Calculated properties

compound & space group & case & method & remark & result \\
\hline
In-Ga-Zn oxide (amorphous, 5:1:3 metal atomic ratio) & - & defect-free & HSE06 on r2SCAN geometries & such values missed their lab check, which had only other elements; a learned potential made the glass & mean size of the quadrupole coupling C_Q of ¹¹⁵In (mean over 6 quenched samples) 208 MHz; mean size of the quadrupole coupling C_Q of ¹¹⁵In (lowest of 6 quenched samples) 187 MHz; mean size of the quadrupole coupling C_Q of ¹¹⁵In (highest of 6 quenched samples) 218 MHz; scatter (1σ) of the mean size of the quadrupole coupling C_Q of ¹¹⁵In (over 6 quenched samples) 11 MHz \\
Al(CH$_3$)$_3$ adsorbed on Mo(321) with an F precoverage of 10.8 nm⁻² & - & in-plane cell area 1.11 nm² & rev-vdW-DF2 & this method missed its lab check on clean surfaces; a pose with a barely broken bond is lower; an adsorbed state may be short-lived; it may split as it lands & adsorption energy (negative if bound) -0.59 eV \\
bare m-HfO$_2$($\bar{1}$11) surface & - & surface Hf atom (bonded to 6 O, and to O of the adsorbate; 1.1 Å below the adsorbate-free surface's top heavy atom) beside reacted SOCl2 (split into ClOS (on Hf and O) and Cl (on Hf)), adsorbate coverage of 0.76 per nm² & HSE06 ΔSCF on r2SCAN+rVV10 geometries & its lab check passed, but had no case like this; other products may be lower; less sure for a transition metal in a compound & core-level Hf 4f7/2 binding-energy shift (relative to the substrate's own line) 0.26 eV \\
unmodified GaN (10$\bar{1}$0) surface & - & ordered monolayer of the amine C6H7N (R-NH2 → RNH2*, R = phenyl), 2.43 molecules per square nanometre, with 2 in the computational cell & optB88-vdW on rev-vdW-DF2 geometries & this kind of calculation missed its lab check; such changes were mostly too negative; protons moved, so the layer isn't quite the equation's product & change in work function on coating (the step in the vacuum level, with no band bending) -1.04 eV \\
bare Pt(111) surface & - & ordered monolayer of the carboxylic acid C12H24O3 (R-COOH → RCOO* + ½ H2, R = 11-hydroxyundecyl), 3.75 molecules per square nanometre, with 1 in the computational cell & rev-vdW-DF2 & this kind of calculation missed its lab check; such tilts were far too large & tilt of the tails from the surface normal 49 degrees \\
lanthanum on hafnium's site in a stack of monoclinic HfO$_2$(010) sandwiched between TiN(001) electrodes with 3.7 more oxygen atoms per nm² & - & within the monoclinic HfO$_2$ layer, d = 5.9 Å from the electrode's outermost plane, interface 1, 7 O neighbours, 9.4×10¹³ cm^-2 & hybrid DFT (HSE06) & one site in one model; a hybrid's energy for a metal is a doubtful reference; not checked against measurements & formation energy at the electrode's Fermi level (against double hcp La and hcp Hf) 1.59 eV \\
the reaction Al(CH3)2Cl* → Al(CH3)Cl* + CH3* on Al/Co-terminated CoAl(110) precovered with 6.6 Cl per nm² & - & 0.91 nm² cell & rev-vdW-DF2 & this method missed its lab check on clean surfaces' barriers; the program warned about an electronic state; the layer rearranges into a higher form than its reference, and a lower one may exist; it binds differently on the clean surface & energy of the transition state less that on the clean surface, both relative to the gas 1.31 eV \\
Aurivillius-phase SrBi2Ta2O9 & Cmc21 & Si on Bi's site & HSE06 + a hydrogenic model with r2SCAN's band mass & the host's gap is unsure; not checked against measurements & transition level above valence band (+1/0) 3.76 eV; transition level below conduction band (+1/0) 0.00 eV \\
dissociation of adsorbed HCOOH into adsorbed HCOO and H on Rh(100) & - & - & harmonic transition-state theory on rev-vdW-DF2 & this method missed its lab check on barriers & log10 of the forward rate constant in s⁻¹ (200 °C) 10.5; log10 of the forward rate constant in s⁻¹ (300 °C) 11.0; log10 of the forward rate constant in s⁻¹ (400 °C) 11.3; log10 of the backward rate constant in s⁻¹ (300 °C, per site at unit coverages) 4.7; log10 of the reaction probability per collision from the gas (300 °C) 0.0 \\
an antiparallel bilayer of MgI2 sliding from AbC AcB to AbC BaC stacking & - & sites lettered from the bottom, anions in capitals & r2SCAN+rVV10 & not checked against measurements & change in the electrostatic potential step (vacuum above minus below) -8.0 mV; switchable 2D polarization (half the magnitude of the change in the vertical dipole per area) 0.036 pC/m; interlayer binding energy 10.97 meV/Å²; sliding barrier 13.40 meV per unit cell; sliding barrier per area 0.897 meV/Å²; peak interlayer shear stress 188 MPa \\
gas-phase dissociative ionization e⁻ + Ti(tBu)(OMe)3 → Ti(OMe)3 + tBu⁺ + 2 e⁻ & - & - & B2GP-PLYP-D3(BJ)//ωB97X-D3(BJ) & not checked against measurements & thermochemical threshold energy at 0 K 8.92 eV \\
Ru & P6$_3$/mmc & defect pair of interstitial hydrogen and off-center chlorine substituting for ruthenium, supercell with 96 lattice sites & DFT (r2SCAN) & - & Cl-H distance (in the most stable configuration found) 2.37 Å \\
N_O near the interface of an a-SiO$_2$ layer on a-InGaZnO$_4$ (model #2) & - & at a depth of 1.5 Å in amorphous InGaZnO$_4$ from interface 1 & HISS & one site in one model; a metastable level in HSE06; a nearby site is lower; a lower state of another sort isn't counted; includes a wider rearrangement of the stack; an unsure charge correction; the same calculation in HSE06 missed its lab check & transition level above valence band of amorphous InGaZnO4 (+3/+2) 1.62 eV \\
Al$_2$O$_3$/cation-terminated In$_{0.5}$Ga$_{0.5}$As(001) & - & O atom (bonded to 2 Al at 1.71 to 2.11 Å and 1 Ga at 1.88 Å; 1.4 Å from the defect's centre; 0.8 Å into the amorphous Al2O3 from the interface) at an O vacancy (charge 0; at the interface) in a stack & HSE06 ΔSCF & atoms' shifts narrowly missed their lab check; one small model of the interface; the alloy is an ordered stand-in; includes a wider rearrangement of the stack; its carriers may lie in a trap of the stack's own; atoms move off their sites & core-level O 1s binding-energy shift (relative to the mean line inside the amorphous Al2O3 without the defect) -1.04 eV \\
W self-diffusion along the coincidence interface of W(001) with TiN(001) & - & 8:9 supercell match, relative rotation 45°, with the strain (-0.2% and -0.2%) applied to TiN & DFT (r2SCAN) & this method missed its lab check; an idealized interface & activation energy including any defect formation (along [010]) 3.35 eV; activation energy including any defect formation (along [-100]) 3.35 eV \\
α-cristobalite SiO2(101) with 4.9 single silanols per nm² & - & band of the B-O stretch of O bonded to B and Hf (mixed with the B-O stretch of OH bonded to B and Hf; B-O stretch of O bonded to B and Si; one mode per cell) at the reacting site after the step B-O-H* + HfCl4 → B-O-HfCl3* + HCl (earlier: BCl3 binds at O-H and loses Cl as HCl, then H2O replaces the grafted group's Cl with OH, releasing HCl (twice)), 1.6 nm² cell & r2SCAN+rVV10 & not checked against measurements; the product may have lower forms & infrared intensity (per cell, field normal to the surface) 63 km/mol \\